Calculated properties

Calculations on CaBe2PAs [I4mm] with MN12-SX yield a computed E_g (direct) of 1.359 eV.